Calculated properties

Calculations on ThVC2 (P63/mmc) with r2SCAN meta-GGA yield a bulk modulus of 198 GPa.
Calculations on Mn3 Mo1 N4 (I-42m) with HSE06 hybrid DFT yield a computed least direct gap of 1.71 eV.
Calculations on Fe1 O4 Sb1 (P-421m) with r2SCAN+U yield a shear modulus of 105 GPa and a Young's modulus of 269 GPa.
With r2SCAN+rVV10, we obtain for Cr2InAs3 (Immm) a density of 6.48 g/cm³, an energy above competing phases of 228 meV/atom, a cohesive energy of 3.39 eV/atom and a states at Fermi level of 0.34 per eV per atom.
Calculations on Cu2 Ge2 Rh1 Si2 Ti2 (Cmce) with r2SCAN meta-GGA yield a volume of 14.2 Å³ per atom.
Calculations on In1 Mo2 N5 Th1 (P-1) with r2SCAN meta-GGA yield a density of 8.63 g/cm³, an energy above competing phases of 142 meV/atom, a cohesive energy of 5.56 eV/atom and a states at Fermi level of 0.05 per eV per atom.
With r2SCAN meta-GGA, we obtain for Fe2 Nb1 Rh3 (P4/nmm) a volume of 14.0 Å³ per atom.
Calculations on Ni1 Rh7 S12 (P1) (double counting: fixed, bands: r2scan, kelvin: 600) with r2SCAN+DMFT at 600 K with a fixed double counting yield a magnetic ions' share of the states at the poorer edge of the gap by DMFT, taken as 0 if there is no gap or a wide band sets it of 0.00 %.
Calculations on the (114) surface of MnFe2PtB2 (I41md) with r2SCAN meta-GGA yield a surface energy of 1.97 J/m².
With r2SCAN meta-GGA, we obtain for Ca2La3Ge5 (Cmcm) an energy above competing phases of 41 meV/atom and a states at Fermi level of 0.54 per eV per atom.
With r2SCAN meta-GGA, we obtain for N1 O5 Pr1 Sr1 Tc2 (I222) a volume of 12.4 Å³ per atom.
With r2SCAN meta-GGA, we obtain for the (11-20) surface of La5GdO8 (P3m1) a surface energy of 0.99 J/m².